Simulation summary

## tetragonal Ni12AlSi3 [P4/mmm]
MACE-MPA-0 (machine-learned potential) results
heat of formation: -0.4 eV/atom